Simulation summary

the rhombohedral CoNi(10-10) surface [R-3m, no. 166] (4.9-Å-thick slab) was studied in optB88-vdW, where its magnetic moment equals 1.3 μ_B/atom.

Within DFT (LDA), the orthorhombic ordered Ge0.5Si0.5O2(100) surface [Pmn2_1, no. 31] (8.3-Å-thick slab) is found to have an ionization potential of 7.2 eV.

A sheet of PbBr2 [R-3m] (2 layers) was studied in HSE06@PBE, where its ionization potential equals 7.5 eV.

Within DFT (LDA), a two-dimensional (2D) nanosheet of hexagonal boron nitride (BN) [P-6m2, no. 187] (2L) (remark: doubtful) is found to have an ionization potential of 6.1 eV.

Within DFT-PBE, the trigonal YScAlN3(11-20) surface [P3m1, no. 156] (4.8-Å-thick slab) is found to have a ⟨d_NN⟩ of 2.054 Å, a film thickness (nucleus to nucleus) of 3.507 Å and a closest atom–atom distance of 1.860 Å.

the monoclinic KO3Cl(010) surface [P2_1/m, no. 11] (5.6-Å-thick slab) was studied in DFT (LDA), where its E_vac − E_CBM equals 1.7 eV.

monoclinic Al2InB3SbAs5 [Cm, no. 8] was studied in DFT-HSE06, where its calculated VBM–CBM gap equals 1.0 eV.

Mg_Al (site 1 of 2) in trigonal ScGaAl2N4 [P3m1, no. 156] (site fraction 1/8) was studied in DFT-PBEsol, where its substitution energy equals 3.0 eV.

Within optB86b-vdW, the cubic MnCo3(111) surface [Pm-3m, no. 221] (3.9-Å-thick slab) (remark: doubtful) is found to have a density of states N(E) averaged over approximately E_F ± 0.2 eV of 2.255 states/eV per atom.

CsYCdTe2Se [Cmcm] was studied in DFT-PBE, where its density equals 5.076 g/cc, its ⟨d_NN⟩ equals 2.987 Å, its unit-cell edge length a equals 4.489 Å, its cell length b equals 17.00 Å, its c lattice constant equals 11.46 Å and its average distance from Se to its 3 nearest neighbors equals 2.821 Å.

A two-dimensional (2D) nanosheet of gallium monosulfide (GaS) was studied in DFT-PBE, where its E_vac − E_CBM equals 3.9 eV.

hexagonal WPI [P6_3mc, no. 186] was studied in PBE+D3(BJ), where its lowest zone-center optical phonon frequency (negative if imaginary) equals 41.55 cm^-1.

Within DFT-PBEsol, the tetragonal LaSbTe(100) surface [P4/nmm, no. 129] (8.7-Å-thick slab) is found to have an ionization potential of 4.4 eV.

Within DFT-r2SCAN, monoclinic Cs4BiNbBr4Cl8 [C2/m, no. 12] (remark: doubtful) is found to have an electron effective mass m* of 3.47 m_0.

Within DFT-PBE, the (010) surface of HfZr2CN2 [Immm] (9.2 Å film) is found to have a work function φ of 2.5 eV.

Within DFT-PBEsol, hexagonal AuCu [P-6m2, no. 187] is found to have a calculated VBM–CBM gap of 0.0 eV.

V_C[0] (next to 3 Nb and 2 Ta) in hexagonal ordered Ta0.5Nb0.5C [P-6m2, no. 187] (32-atom supercell) was studied in DFT-PBEsol, where its density of states N(E) averaged over approximately E_F ± 0.4 eV equals 0.401 states/eV per atom.

Within DFT-PBEsol, a (001) film of VW2 (about 13 Å thick ({110} on the underlying cubic axes), with Re for the outermost W) is found to have a density of states N(E) averaged over approximately E_F ± 0.2 eV of 0.601 states/eV per atom.

Within SevenNet-0+D3(BJ) (machine-learned potential), rhombohedral BiSbSeTe2 [R3m, no. 160] is found to have a G_Hill of 11.88 GPa, a Young's modulus (Voigt–Reuss–Hill average) of 32.46 GPa, an elastic tensor component C11 of 60.14 GPa, an elastic tensor component C12 of 30.64 GPa, an elastic tensor component C13 of 32.52 GPa and an elastic tensor component C33 of 51.60 GPa.

Within DFT-PBEsol, the thortveitite-type indium pyrosilicate(110) surface (5.2-Å-thick slab) is found to have a surface energy per unit area of 1.0 J/m².

Sn3SiO8 [C2/m] was studied in DFT-PBEsol, where its volume equals 11 A^3/atom.

Within DFT-PBE, cubic V6SiAs [Pm-3, no. 200] (remark: doubtful) is found to have a density of states N(E) averaged over approximately E_F ± 0.4 eV of 0.936 states/eV per atom.

Within DFT-PBEsol, the trigonal TiMoN2(10-10) surface [P-3m1, no. 164] (4.9-Å-thick slab) is found to have a surface energy per unit area of 2.1 J/m².

Mg6SSe2Te3 [Cm] was studied in GLLB-SC, where its calculated VBM–CBM gap equals 3.8 eV.